r2SCAN predicts that tetragonal LuFe4P2 (No. 136) has a total magnetic moment per atom of 1.5 Bohr magnetons per atom. r2SCAN gives tetragonal MnFeAl4 (No. 123) a crystal density of 4.54 g/cm³, an energy relative to competing phases of 35 meV per atom, a cohesion energy of 3.93 eV/atom and a N(EF) of 0.21 per eV per atom. r2SCAN+rVV10 predicts that beta-SeO2 (Pmc21) has a modulus of elasticity in shear of 18 GPa and a Young's modulus of 45 GPa. r2SCAN+rVV10 predicts that monoclinic Cs10Nb2Pb5Sn4S8 (No. 8) has a calculated band gap Eg of 0.9 eV.